Task: estimate the MACE-MPA-0 (machine-learned potential) result for Tl2Cu2GeTe4 (space group Fmm2).
Answer: bulk elastic modulus 26 GPa